PBEsol on HSE06 geometries predicts that a vacancy on the indium sublattice neighboring substitutional aluminum on the zinc site (VIn–AlZn) in monoclinic InGaZnO4 (P2/m, #10) (Ga and Zn ordered in rows, charge -1, spin 1/2, on the In site with 6 O at a mean 2.19 Å, about Cs symmetry, nucleus: O with 1 Zn at 2.02 Å and 2 In at 2.22 to 2.23 Å, with the most spin) has an isotropic ¹⁷O hyperfine coupling a of -20.8 MHz, an axial ¹⁷O hyperfine coupling b (A∥ = a + 2b) of -83.0 MHz, a quadrupole coupling eQVzz/h of ¹⁷O of -7.97 MHz and a net spin on the atom (in its Voronoi cell) of 0.581 electrons.

transition-state theory on HSE06-D3(BJ)//r²SCAN+rVV10 gives the reaction O-H* + SiMe2(nOct)(NMe2) → O-SiMe2(nOct)* + HNMe2 (SiMe2(nOct)(NMe2) = (dimethylamino)dimethyl(octyl)silane) on amorphous Al2O3 with 7.2 OH per nm² (2.22 nm² cell, gas at 10 Pa) (remark: not checked against measurements; one patch of a glass that a learned potential made; the slab has a lower form) a Arrhenius activation energy of desorption of the gaseous product (250 °C) of 0.40 eV and a log10 of the rate constant of desorption of the gaseous product in s⁻¹ (250 °C) of 12.3.